Calculated properties

r²SCAN run on Ac2HfP2N6 (space group R-3m, #166) finished: electric field gradient Vzz at P = -2.07 ×10²¹ V/m², (Vxx − Vyy)/Vzz at the P site = 0.00, electric field gradient Vzz at N = 1.61 ×10²¹ V/m², (Vxx − Vyy)/Vzz at the N site = 0.52, modulus of the nitrogen nuclear quadrupole coupling e²Qq/h = 0.795 MHz, position of the highest-frequency peak in the nitrogen NQR spectrum = 0.700 MHz
r²SCAN run on YScO3 (space group Pnma) finished: electric field gradient Vzz at Y = -9.49 ×10²¹ V/m², (Vxx − Vyy)/Vzz at the Y site = 0.75, electric field gradient Vzz at Sc = 1.53 ×10²¹ V/m², (Vxx − Vyy)/Vzz at the Sc site = 0.90, modulus of the scandium nuclear quadrupole coupling e²Qq/h = 8.13 MHz, position of the highest-frequency peak in the scandium NQR spectrum = 1.59 MHz
r²SCAN+rVV10 run on Cs4Pa3USe12 (space group Im-3m) finished: electric field gradient Vzz at Cs = -0.20 ×10²¹ V/m², (Vxx − Vyy)/Vzz at the Cs site = 0.01, modulus of the cesium nuclear quadrupole coupling e²Qq/h = 0.017 MHz, position of the highest-frequency peak in the cesium NQR spectrum = 0.004 MHz
r²SCAN+rVV10 run on Ra5SrS6 (space group C2/m) finished: electric field gradient Vzz at Sr = -0.23 ×10²¹ V/m², (Vxx − Vyy)/Vzz at the Sr site = 0.68, modulus of the strontium nuclear quadrupole coupling e²Qq/h = 1.69 MHz, position of the highest-frequency peak in the strontium NQR spectrum = 0.272 MHz
r²SCAN+rVV10 run on C4H6O6Zn (space group P21/c, #14) finished: electric field gradient Vzz at Zn = -7.57 ×10²¹ V/m², (Vxx − Vyy)/Vzz at the Zn site = 0.38, modulus of the zinc nuclear quadrupole coupling e²Qq/h = 22.3 MHz, position of the highest-frequency peak in the zinc NQR spectrum = 6.52 MHz
r²SCAN+U+rVV10 run on Tl2VBr4F2 (space group I4/mmm) finished: electric field gradient Vzz at Tl = -2.59 ×10²¹ V/m², (Vxx − Vyy)/Vzz at the Tl site = 0.00, electric field gradient Vzz at V = -3.65 ×10²¹ V/m², (Vxx − Vyy)/Vzz at the V site = 0.00, modulus of the vanadium nuclear quadrupole coupling e²Qq/h = 4.59 MHz, position of the highest-frequency peak in the vanadium NQR spectrum = 0.984 MHz
r²SCAN+U+rVV10 run on Ag2NiBr6 (space group P21/c, #14) finished: electric field gradient Vzz at Ag = -5.10 ×10²¹ V/m², (Vxx − Vyy)/Vzz at the Ag site = 0.14, electric field gradient Vzz at Ni = 7.16 ×10²¹ V/m², (Vxx − Vyy)/Vzz at the Ni site = 0.08, modulus of the nickel nuclear quadrupole coupling e²Qq/h = 28.0 MHz, position of the highest-frequency peak in the nickel NQR spectrum = 14.0 MHz
r²SCAN run on Mg2Rh2Ga3 (space group C2/m) finished: electric field gradient Vzz at Mg = -1.88 ×10²¹ V/m², (Vxx − Vyy)/Vzz at the Mg site = 0.17, modulus of the magnesium nuclear quadrupole coupling e²Qq/h = 9.02 MHz, position of the highest-frequency peak in the magnesium NQR spectrum = 2.69 MHz, electric field gradient Vzz at Rh = -8.94 ×10²¹ V/m², (Vxx − Vyy)/Vzz at the Rh site = 0.37